DFT results

SnSi3Ge4 in Pmm2, -1% biaxial strain in the (001) plane; DFT (PBE); wavenumber of the lowest-lying optical phonon at the Brillouin zone centre (negative if imaginary): 57.14 cm-1
Se$_2$S in C2, -1% biaxial strain in the (001) plane; PBE+D3(BJ) (remark: without LO-TO splitting); ω$_{max}$(Γ): 302 cm-1
ordered InAs$_{0.5}$Sb$_{0.5}$ in P3m1; r2SCAN meta-GGA (remark: without LO-TO splitting); ω$_{max}$(Γ): 204 cm-1
CoPtNi in P3m1; MACE-MPA-0 (machine-learned potential); single-crystal elastic constant C44: 87.91 GPa; Poisson's ratio ν$_H$ in the Hill approximation: 0.301; isotropic aggregate V$_P$: 5.109 km/s; transverse elastic wave velocity in the polycrystal: 2.726 km/s; θ$_D$ from elastic constants: 386.1 K
InGaAlAs$_3$ in P3m1, -3% biaxial strain in the (0001) plane; DFT (PBE); a: 4.029 Å; lattice parameter c: 20.85 Å; crystallographic density D$_x$: 4.942 g/cc; mean nearest-neighbour distance: 2.494 Å; shortest center-to-vertex distance in the As coordination polyhedron: 2.471 Å; maximum first-shell As–neighbour separation r$_{max}$: 2.660 Å
layered perovskite Sr$_2$RuO$_4$ in I4/mmm, -2.25% biaxial strain in the (001) plane; DFT (PBEsol); density of states within about 0.2 eV of the Fermi energy: 0.404 states/eV per atom; strain energy E$_s$: 17.36 meV/atom; ⟨σ$_∥$⟩ (tension positive): -9.670 GPa
Pd2Ga in P-62m, on the lattice of Ag2Ga; WC; density of states within about 0.2 eV of the Fermi energy: 0.466 states/eV per atom
MnSe in P6$_3$/mmc, +0.5% biaxial strain in the (10-10) plane; rSCAN; net magnetization: 0.00 μB per atom
ordered Mg$_{0.5}$Zn$_{0.5}$O in P-4m2, +1% biaxial strain in the (001) plane, other dimensions held; WC; strain energy E$_s$: 1.350 meV/atom; ⟨σ$_∥$⟩ (tension positive): 2.768 GPa
TaCo2Sn in Fm-3m; MACE-MPA-0 (machine-learned potential) (remark: doubtful: the cell is unstable against strain in DFT); single-crystal elastic constant C11: 195.2 GPa; single-crystal elastic constant C12: 199.3 GPa; single-crystal elastic constant C44: 91.71 GPa
MnPtSe2 in P-3m1; SevenNet-l3i5 (machine-learned potential); frequency of the highest optical mode at Γ in the computed cell: 178.0 cm-1
ordered In$_{0.5}$Ga$_{0.5}$S$_{0.5}$Se$_{0.5}$ in P3m1; PBE+D3(BJ); a: 3.811 Å; lattice parameter c: 16.03 Å; crystallographic density D$_x$: 4.869 g/cc; mean nearest-neighbour distance: 2.508 Å; shortest center-to-vertex distance in the In coordination polyhedron: 2.519 Å; maximum first-shell In–neighbour separation r$_{max}$: 2.630 Å
Pb$_6$OS$_5$ in C2/m; r2SCAN meta-GGA (remark: doubtful: it includes the strain energy of another functional's geometry); formation energy: -0.72 eV per atom
ordered Ta$_{0.5}$Nb$_{0.5}$N in C2; WC; calculated bandgap energy: 0.46 eV
HgZrCO in P3m1; MACE-MPA-0 (machine-learned potential); average volume per atom: 17.2 Å3/atom
Hf$_2$WTiO$_8$ in C2/m; DFT (PBE) (remark: doubtful); density of states within about 0.4 eV of the Fermi energy: 0.534 states/eV per atom
zinc-blende AlN; PBE+D3(BJ); Poisson's ratio ν$_H$ in the Hill approximation: 0.240; theoretical Vickers hardness (H$_v$, empirical model): 18.62 GPa; isotropic aggregate V$_P$: 10.51 km/s; transverse elastic wave velocity in the polycrystal: 6.143 km/s; θ$_D$ from elastic constants: 928.7 K [expt.: AlN (P63mc): Poisson's ratio 0.24 (ceramic), longitudinal speed of sound 11 km/s, transverse speed of sound 6.27 km/s (ceramic, hot pressed, 1% porosity); AlN (hexagonal, P63mc): microindentation hardness 12 GPa; AlN (wurtzite, P63mc): Debye temperature 962 K (for T < 300 K)]
ordered GaP$_{0.25}$As$_{0.75}$ in P3m1, at 1.5 GPa; DFT (PBE); conduction-band effective mass: 0.05 m0 [expt.: GaP0.25As0.75 (alloy, F-43m): electron mass 0.15 m_e (5.7e+18 carriers per cm³, 300 K, n-type, reflectivity and Faraday rotation)]
PbGeCO in P3m1; DFT (PBE); mean Fermi velocity ⟨v$_F$⟩: 2.953 10⁵ m/s
RuSn$_2$ in I4/mcm, at 5 GPa; WC; density of states within about 0.2 eV of the Fermi energy: 0.631 states/eV per atom
FeIn2S4 in Fd-3m, spins alternating (001) planes; DFT (PBEsol); average volume per atom: 20.6 Å3/atom
ordered Ta$_{0.5}$Nb$_{0.5}$O$_2$ in P2$_1$/c, -1.5% uniaxial strain along [100]; r2SCAN meta-GGA; maximum first-shell O–neighbour separation r$_{max}$: 2.097 Å; average lateral strain: 0.549 %
Al$_2$B$_3$N$_5$ in C2, +3% biaxial strain in the (001) plane; DFT (PBEsol); average volume per atom: 7.9 Å3/atom
tetragonal CuZr$_2$; rev-vdW-DF2; density of states within about 0.2 eV of the Fermi energy: 0.607 states/eV per atom